Simulation summary

compound  system  theory  remark  relative energy with respect to the ferroelectric Pca2_1 film [meV per formula unit]
P42/nmc-phase HfO2 (tetragonal)  clamped to the polar phase's (001) plane at +1% biaxial strain, in its own lowest orientation  HSE06 on r2SCAN+rVV10 geometries  the same calculation in r2SCAN+rVV10 missed its lab check  83.4
antipolar orthorhombic (Pbca) ZrO2 with Y on 6.25% of the cation sites and compensating vacancies on 1.56% of the O sites  clamped to the polar phase's (111) plane at 0% biaxial strain, in its own lowest orientation, one quasi-random Zr30Y2O63 cell  GGA-PBEsol  not checked against measurements  -6.5
polar orthorhombic ZrO2 (space group 29) with cation-site Ba at 3.12% and compensating O vacancies on 1.56% of the O sublattice  clamped to the polar phase's (001) plane at +2% biaxial strain, in its own lowest orientation, one quasi-random Zr31BaO63 cell  r2SCAN+rVV10  not checked against measurements  -15.2
polar orthorhombic (Pca21) HfO2 with Ti on 6.25% of the cation sites  clamped to the polar phase's (111) plane at 0% biaxial strain, in its own lowest orientation, one quasi-random Hf30Ti2O64 cell  HSE06 on r2SCAN+rVV10 geometries  not checked against measurements  0.0
tetragonal (P42/nmc) Hf0.5Zr0.5O2 with Ti on 6.25% of the cation sites  clamped to the polar phase's (111) plane at +3% biaxial strain, in its own lowest orientation, one quasi-random Hf15Zr15Ti2O64 cell  DFT-LDA  the same calculation in r2SCAN+rVV10 missed its lab check; the tetragonal cell is distorted, and is tetragonal only on average  -7.9
polar orthorhombic (Pca21) ZrO2 with Ce on 6.25% of the cation sites  clamped to the polar phase's (111) plane at +3% biaxial strain, in its own lowest orientation, one quasi-random Zr30Ce2O64 cell  HSE06 on r2SCAN+rVV10 geometries  not checked against measurements  0.0
Hf0.5Zr0.5O2 with the monoclinic P21/c structure, Ca acceptors on 3.12% of the cation sublattice, O-site vacancies (1.56%) providing charge compensation  clamped to the polar phase's (111) plane at 0% biaxial strain, in its own lowest orientation, one quasi-random Zr16Hf15CaO63 cell  HSE06 on r2SCAN+rVV10 geometries  not checked against measurements; the monoclinic phase is strongly distorted  19.0
Hf0.5Zr0.5O2 with the monoclinic P21/c structure, Sc acceptors on 6.25% of the cation sublattice, O-site vacancies (1.56%) providing charge compensation  clamped to the polar phase's (001) plane at +1% biaxial strain, in its own lowest orientation, one quasi-random Hf15Zr15Sc2O63 cell  GGA-PBEsol  not checked against measurements  -53.1
silicon-doped HfO2, antipolar orthorhombic phase (Pbca), dopant concentration 6.25% of cation sites  clamped to the polar phase's (111) plane at -1% biaxial strain, in its own lowest orientation, one quasi-random Hf30Si2O64 cell  r2SCAN meta-GGA  not checked against measurements  18.0
polar orthorhombic Hf0.5Zr0.5O2 (space group 29) with cation-site Y at 6.25% and compensating O vacancies on 1.56% of the O sublattice  clamped to the polar phase's (111) plane at -1% biaxial strain, in its own lowest orientation, one quasi-random Hf15Zr15Y2O63 cell  r2SCAN+rVV10  not checked against measurements  -0.1
non-polar orthorhombic (Pbcn) Hf0.5Zr0.5O2 with Ce on 6.25% of the cation sites  clamped to the polar phase's (111) plane at +3% biaxial strain, in its own lowest orientation, one quasi-random Hf15Zr15Ce2O64 cell  r2SCAN meta-GGA  not checked against measurements  14.8
Ca-doped, O-deficient tetragonal ZrO2 (P42/nmc) with Ca on 3.12% of cation sites and compensating vacancies on 1.56% of O sites  clamped to the polar phase's (111) plane at -2% biaxial strain, in its own lowest orientation, one quasi-random Zr31CaO63 cell  r2SCAN meta-GGA  the same calculation in r2SCAN+rVV10 missed its lab check  -4.1
ZrO2 with the monoclinic P21/c structure, Mg acceptors on 3.12% of the cation sublattice, O-site vacancies (1.56%) providing charge compensation  clamped to the polar phase's (111) plane at 0% biaxial strain, in its own lowest orientation, one quasi-random Zr31MgO63 cell  GGA-PBEsol  not checked against measurements; the monoclinic phase is strongly distorted  33.2
monoclinic (P21/c) ZrO2 with Si on 6.25% of the cation sites  clamped to the polar phase's (001) plane at -3% biaxial strain, in its own lowest orientation, one quasi-random Zr30Si2O64 cell  HSE06 on r2SCAN+rVV10 geometries  not checked against measurements  -55.0
Ce-substituted HfO2 with the tetragonal P42/nmc structure and an Ce cation fraction of 6.25%  clamped to the polar phase's (111) plane at +2% biaxial strain, in its own lowest orientation, one quasi-random Hf30Ce2O64 cell  r2SCAN meta-GGA  the same calculation in r2SCAN+rVV10 missed its lab check; the tetragonal cell is distorted, and is tetragonal only on average  26.4
Hf0.5Zr0.5O2 with the monoclinic P21/c structure, La acceptors on 6.25% of the cation sublattice, O-site vacancies (1.56%) providing charge compensation  clamped to the polar phase's (111) plane at +3% biaxial strain, in its own lowest orientation, one quasi-random Hf15Zr15La2O63 cell  r2SCAN meta-GGA  not checked against measurements  -32.2
Al-doped, O-deficient tetragonal Hf0.5Zr0.5O2 (P42/nmc) with Al on 6.25% of cation sites and compensating vacancies on 1.56% of O sites  clamped to the polar phase's (001) plane at -2% biaxial strain, in its own lowest orientation, one quasi-random Hf15Zr15Al2O63 cell  DFT-LDA  the same calculation in r2SCAN+rVV10 missed its lab check  -2.9
antipolar Pbca-HfO2 with 3.12% of the host cations replaced by barium and 1.56% of the oxygen sites left vacant to compensate  clamped to the polar phase's (001) plane at +2% biaxial strain, in its own lowest orientation, one quasi-random Hf31BaO63 cell  DFT-LDA  not checked against measurements  -33.9
Al-doped, O-deficient tetragonal HfO2 (P42/nmc) with Al on 6.25% of cation sites and compensating vacancies on 1.56% of O sites  clamped to the polar phase's (111) plane at +1% biaxial strain, in its own lowest orientation, one quasi-random Hf30Al2O63 cell  r2SCAN+rVV10  this method missed its lab check; the tetragonal cell is distorted, and is tetragonal only on average  26.1
ZrO2 in the antipolar orthorhombic phase, space group Pbca (No. 61)  clamped to the polar phase's (111) plane at 0% biaxial strain, in its own lowest orientation  r2SCAN meta-GGA  not checked against measurements  -9.2
polar orthorhombic (Pca21) HfO2 with Sr on 3.12% of the cation sites and compensating vacancies on 1.56% of the O sites  clamped to the polar phase's (111) plane at -1% biaxial strain, in its own lowest orientation, one quasi-random Hf31SrO63 cell  r2SCAN meta-GGA  not checked against measurements  0.0
polar orthorhombic HfO2 (space group 29) with cation-site Ca at 3.12% and compensating O vacancies on 1.56% of the O sublattice  clamped to the polar phase's (001) plane at +3% biaxial strain, in its own lowest orientation, one quasi-random Hf31CaO63 cell  DFT-LDA  not checked against measurements  -25.8
Sr-doped, O-deficient tetragonal ZrO2 (P42/nmc) with Sr on 3.12% of cation sites and compensating vacancies on 1.56% of O sites  clamped to the polar phase's (001) plane at -2% biaxial strain, in its own lowest orientation, one quasi-random Zr31SrO63 cell  DFT-LDA  the same calculation in r2SCAN+rVV10 missed its lab check  -5.8
germanium-doped Hf0.5Zr0.5O2, antipolar orthorhombic phase (Pbca), dopant concentration 6.25% of cation sites  clamped to the polar phase's (111) plane at 0% biaxial strain, in its own lowest orientation, one quasi-random Hf15Zr15Ge2O64 cell  HSE06 on r2SCAN+rVV10 geometries  not checked against measurements  25.1